First-principles data

At the DFT-PBEsol level, Ag substituting for Rh in Rh2NiSn (Fm-3m) (1 in 16) shows a length of lattice vector a of 6.121 Å, an average of the 8 shortest interatomic distances from the doping site of 2.682 Å and a relative variation of the volume per atom of 0.661 %. According to r2SCAN+rVV10, Ni₄PtFe₃ (Cmmm) has a net magnetization of 1.53 Bohr magnetons per atom.